Calculated properties

Crystal; System; Theory; Remark; ⁶⁷Zn quadrupole coupling C_Q (eQV_zz/h) [MHz]
amorphous InGaZnO4 of low density (5.24 g/cm³); "Zn atom (bonded to 4 O; 2.66 Å from the defect) at interstitial H (charge -1; as H on metal; nearest metals Ga at 1.6 Å, Ga at 1.8 Å, Ga at 2.6 Å, Zn at 2.7 Å and Zn at 3.4 Å)"; HSE06 on r2SCAN geometries; "such values missed their lab check; a learned potential made the glass; usually not the lowest form at this charge"; 20.6